Calculated properties

PET-OMat-S (machine-learned potential) gives TiNbGaC (P-6m2, no. 187) a Hill shear modulus of 99.67 GPa, a polycrystalline Young's modulus (Hill) of 245.2 GPa, a C11 of 274.8 GPa, a C12 of 85.10 GPa, a C13 of 94.82 GPa and a C33 of 262.0 GPa.
PET-OMat-S (machine-learned potential) predicts that Ru2CoPt4Ti (P4/mmm) (remark: not the ground state) has a Hill shear modulus of 126.8 GPa, a polycrystalline Young's modulus (Hill) of 321.4 GPa, a C11 of 347.1 GPa, a C12 of 194.3 GPa, a C13 of 159.4 GPa and a C33 of 356.7 GPa.
PET-OMAD-S (machine-learned potential) gives GeSn3TeSe3 (Imma) (Imma order with 50% unlike pairs) a Hill shear modulus of 24.51 GPa, a polycrystalline Young's modulus (Hill) of 64.24 GPa, a maximum zone-centre phonon frequency ω_max of the modelled cell of 168.9 cm^-1, an isotropic Poisson ratio (VRH) of 0.310, a longitudinal sound velocity vl (polycrystalline) of 3.773 km/s and a polycrystalline transverse sound velocity of 1.978 km/s.
r²SCAN predicts that In4NP3 (P3m1, no. 156) has a Hill shear modulus of 33.29 GPa, a polycrystalline Young's modulus (Hill) of 87.10 GPa, a C11 of 119.2 GPa, a C12 of 55.46 GPa, a C13 of 45.85 GPa and a C33 of 150.4 GPa.
PET-OMat-S (machine-learned potential) gives FeRh2In3 (P4/mmm, no. 123) (remark: not the ground state) a Hill shear modulus of 37.65 GPa, a polycrystalline Young's modulus (Hill) of 101.9 GPa, a C11 of 151.9 GPa, a C12 of 107.4 GPa, a C13 of 102.8 GPa and a C33 of 123.3 GPa.
SevenNet-l3i5 (machine-learned potential) gives Zn2NiO3 (P-3m1, no. 164) a Hill shear modulus of 63.46 GPa, a polycrystalline Young's modulus (Hill) of 170.4 GPa, a C11 of 276.2 GPa, a C12 of 133.0 GPa, a C13 of 126.8 GPa and a C33 of 294.7 GPa.
PET-OMat-S (machine-learned potential) gives Sc9In2GaN3 (P-3m1, no. 164) a Hill shear modulus of 84.60 GPa, a polycrystalline Young's modulus (Hill) of 200.4 GPa, a C11 of 220.1 GPa, a C12 of 49.98 GPa, a C13 of 48.43 GPa and a C33 of 219.9 GPa.
PET-OMat-S+D3(BJ) (machine-learned potential) predicts that CdI2-type SiS2 (P-3m1, no. 164) has a Hill shear modulus of 29.58 GPa, a polycrystalline Young's modulus (Hill) of 74.42 GPa, a C11 of 186.8 GPa, a C12 of 42.44 GPa, a C13 of 19.98 GPa and a C33 of 42.21 GPa.